Calculated properties

Within DFT (r2SCAN), Ta₂TiSi₂C₅ in P3m1 (-4.5% biaxial strain in (112̄0), no Poisson relaxation) (remark: without LO-TO splitting) is found to have a highest-frequency Γ mode without LO–TO splitting of 887 cm^-1.
Ti₃Co₂In₃ in P6̄2m was studied in DFT (r2SCAN) (remark: without LO-TO splitting), where its highest-frequency Γ mode without LO–TO splitting equals 262 cm^-1.
Within hybrid DFT (HSE06), Ta₅Fe in P4/mmm (remark: without LO-TO splitting) is found to have a highest-frequency Γ mode without LO–TO splitting of 230 cm^-1.
Within HISS, CoTe₅ in P2/m (under an applied pressure of 3 GPa) (remark: without LO-TO splitting) is found to have a highest-frequency Γ mode without LO–TO splitting of 248 cm^-1.
Within r²SCAN+rVV10, Hf₂NbSe₂Te₄ in P3m1 (remark: without LO-TO splitting) is found to have a highest-frequency Γ mode without LO–TO splitting of 250 cm^-1.
Within DFT (r2SCAN), Hg₃AsClI₂ in Pm (remark: without LO-TO splitting) is found to have a highest-frequency Γ mode without LO–TO splitting of 222 cm^-1.
Ga3GeCN3 in Pm (on the lattice of Ga3SiCN3) was studied in DFT (r2SCAN) (remark: without LO-TO splitting), where its highest-frequency Γ mode without LO–TO splitting equals 795 cm^-1.
CuInSiS₄ in I4̄ (biaxially strained by +0.5% in the (001) plane) was studied in DFT-PBEsol (remark: without LO-TO splitting), where its highest-frequency Γ mode without LO–TO splitting equals 516 cm^-1.
Ti2Ni in I4/mmm (on the lattice of Ti2Pd) was studied in hybrid DFT (HSE06) (remark: without LO-TO splitting), where its highest-frequency Γ mode without LO–TO splitting equals 292 cm^-1.
Within DFT-PBEsol, In₃Ga₂P₄Sb in R3m (remark: without LO-TO splitting) is found to have a highest-frequency Γ mode without LO–TO splitting of 351 cm^-1.
Within hybrid DFT (HSE06), Mg2MnHgTe4 in P3m1 (on the lattice of Mg2CdHgTe4) (remark: without LO-TO splitting) is found to have a highest-frequency Γ mode without LO–TO splitting of 262 cm^-1.
Within DFT (LDA), Ga₂AlBN₄ in P4̄2m (remark: without LO-TO splitting) is found to have a highest-frequency Γ mode without LO–TO splitting of 775 cm^-1.
Within PET-OMAD-S (machine-learned potential), SnSi₃O₈ in Cmmm (remark: without LO-TO splitting) is found to have a highest-frequency Γ mode without LO–TO splitting of 888 cm^-1.
KCuCl₂ in I4̄2d (biaxially strained by +0.75% in the (001) plane) was studied in DFT-PBEsol (remark: without LO-TO splitting), where its highest-frequency Γ mode without LO–TO splitting equals 270 cm^-1.
Cs₂ZnSnCl₆ in Fm3̄m was studied in DFT-PBEsol (remark: without LO-TO splitting), where its highest-frequency Γ mode without LO–TO splitting equals 271 cm^-1.
Within DFT (r2SCAN), GaB₃Sb₂As₂ in Cm (remark: doubtful: differences from other cells or methods may come from unequal k-meshes, smearings or other settings; without LO-TO splitting) is found to have a highest-frequency Γ mode without LO–TO splitting of 620 cm^-1.
Within DFT (LDA), ZrCu₂Ge in Fm3̄m (remark: without LO-TO splitting) is found to have a highest-frequency Γ mode without LO–TO splitting of 199 cm^-1.
Within hybrid DFT (HSE06), TiCrRu₅Ir in Amm2 (remark: without LO-TO splitting) is found to have a highest-frequency Γ mode without LO–TO splitting of 240 cm^-1.
TiRuNiAl in F4̄3m was studied in DFT-PBEsol (remark: without LO-TO splitting), where its highest-frequency Γ mode without LO–TO splitting equals 327 cm^-1.
Within hybrid DFT (HSE06), alpha-Ta₂C (+1.6% biaxial strain in (112̄0), no Poisson relaxation) (remark: without LO-TO splitting) is found to have a highest-frequency Γ mode without LO–TO splitting of 665 cm^-1.
Within HSEsol, MAX-phase Ta₂GaC (ε_[11̄00] = +2.4%, uniaxial) (remark: without LO-TO splitting) is found to have a highest-frequency Γ mode without LO–TO splitting of 711 cm^-1.
Sn₂Si₃ in Cm (lattice parameters set to Ge₂Si₃ values) was studied in DFT (r2SCAN) (remark: without LO-TO splitting), where its highest-frequency Γ mode without LO–TO splitting equals 593 cm^-1.
Within hybrid DFT (HSE06), RuRh₄Ga₅ in P4/mmm (remark: without LO-TO splitting) is found to have a highest-frequency Γ mode without LO–TO splitting of 262 cm^-1.
Within DFT-PBEsol, MnIn in P4/mmm (remark: without LO-TO splitting) is found to have a highest-frequency Γ mode without LO–TO splitting of 226 cm^-1.